First-principles data

- F–Si(O)(O)–O–Si–SH dimers at +0.5% strain: DFT-PBE ΔE(strain + steric) 0.39 eV per dimer
- dimer configuration Cl-Si(O)-Si-H: DFT-PBE ΔE(strain + steric) 0.97 eV per dimer, ionization energy 5.40 eV
- H2N–Si(O)–O–Si–CN surface dimer at +0.5% strain: DFT-PBE ΔE(strain + steric) 0.51 eV per dimer, ionization energy 5.57 eV
- H3C–Si(NH)–O–Si–CN surface dimer at +1.5% strain: DFT-PBE ΔE(strain + steric) 0.93 eV per dimer, ionization energy 5.64 eV
- H–Si–S–Si–CH3 dimer configuration under +1% strain: DFT-PBE ΔE(strain + steric) 0.34 eV per dimer, ionization energy 4.65 eV
- BrSi–SiBr dimer structure (ε = +1.5%): DFT-PBE ΔE(strain + steric) 0.05 eV per dimer, ionization energy 5.38 eV
- +1.5% strained Si surface made up of Br-Si-Si-Cl dimers: DFT-PBE ΔE(strain + steric) 0.08 eV per dimer, ionization energy 5.49 eV
- H2N–Si–Si–F dimer under +2% strain: DFT-PBE ΔE(strain + steric) 0.13 eV per dimer, ionization energy 4.57 eV
- Si(O)–S–Si dimer terminated by HS on the left and H on the right: DFT-PBE ΔE(strain + steric) 0.96 eV per dimer, ionization energy 4.91 eV
- H3CO–Si–Si(O)(O)–OH surface dimer: DFT-PBE ΔE(strain + steric) 0.61 eV per dimer, ionization energy 4.09 eV
- HO–Si(CH2)–O–Si–CCH surface dimer at +2% strain: DFT-PBE ΔE(strain + steric) 0.90 eV per dimer
- H3CO–Si–Si–H dimers: DFT-PBE ΔE(strain + steric) 0.10 eV per dimer, ionization energy 4.00 eV
- NC–Si–CH2–Si(O)(O)–F surface dimer under −1% strain: DFT-PBE ΔE(strain + steric) 1.22 eV per dimer, ionization energy 6.34 eV
- NC–Si(NH)–O–Si(NH)–H dimers at −1% strain: DFT-PBE ΔE(strain + steric) 2.25 eV per dimer, ionization energy 6.32 eV
- dimer structure H3CO–Si(O)(O)–Si(O)–NH2 at an applied strain of +1.5%: DFT-PBE ΔE(strain + steric) 1.33 eV per dimer, ionization energy 3.87 eV
- HO–Si(O)(O)–Si–SH dimers: DFT-PBE ΔE(strain + steric) 0.46 eV per dimer
- F–Si(O)–Si–Br dimers: DFT-PBE ΔE(strain + steric) 0.96 eV per dimer, ionization energy 5.96 eV
- F–Si(CH2)–O–Si–H dimers at +1.5% strain: DFT-PBE ΔE(strain + steric) 0.96 eV per dimer, ionization energy 5.41 eV
- F-Si(O)-O-Si-OH dimer configuration: DFT-PBE ΔE(strain + steric) 0.32 eV per dimer
- Br-Si-NH-Si-CN dimer configuration subjected to a strain of +0.5%: DFT-PBE ΔE(strain + steric) 0.70 eV per dimer, ionization energy 6.51 eV
- Cl–Si–O–Si(NH)(NH)–Br dimer structure under +2% strain: DFT-PBE ΔE(strain + steric) 1.73 eV per dimer, ionization energy 5.21 eV
- H3C–Si–Si(O)–Br surface dimer under +1.5% strain: DFT-PBE ΔE(strain + steric) 0.90 eV per dimer
- H3CO–Si(μ-O)Si(NH)–OCH3 dimer unit: DFT-PBE ΔE(strain + steric) 0.71 eV per dimer, ionization energy 3.56 eV
- F–Si–O–Si–H dimer structure under +1% strain: DFT-PBE ΔE(strain + steric) -0.01 eV per dimer, ionization energy 5.55 eV
- H2N–Si–CH2–Si–OH surface dimer under −1% strain: DFT-PBE ΔE(strain + steric) 0.24 eV per dimer, ionization energy 3.82 eV
- functionalized dimer unit H3CO–Si–Si(O)–Cl: DFT-PBE ΔE(strain + steric) 1.05 eV per dimer
- surface of H2N–Si–O–Si–OH dimers strained by +0.5%: DFT-PBE ΔE(strain + steric) -0.29 eV per dimer
- Si–O–Si(O)(O) dimer capped with H2N (left) and CH3 (right) at +1.5% applied strain: DFT-PBE ΔE(strain + steric) 0.39 eV per dimer, ionization energy 3.85 eV
- H3C–Si(NH)–O–Si(O)–OH dimer under +1.5% strain: DFT-PBE ΔE(strain + steric) 1.17 eV per dimer, ionization energy 3.80 eV
- H–Si–S–Si(NH)–OCH3 dimers at −1% strain: DFT-PBE ΔE(strain + steric) 1.18 eV per dimer, ionization energy 4.07 eV
- H2N–Si–CH2–Si–H dimers at +2% strain: DFT-PBE ΔE(strain + steric) 0.14 eV per dimer, ionization energy 3.92 eV
- HCC–Si(NH)–Si–H surface dimer at −1% strain: DFT-PBE ΔE(strain + steric) 1.19 eV per dimer, ionization energy 3.67 eV